At the HSE06 level, SrGdScZrS6 (Pmc2_1, orthorhombic) shows a calculated min. direct gap of 1.02 eV.
At the r2SCAN level, Mg2Sc7InTiTe14Se2 (R3m, rhombohedral) shows a calculated min. direct gap of 0.31 eV.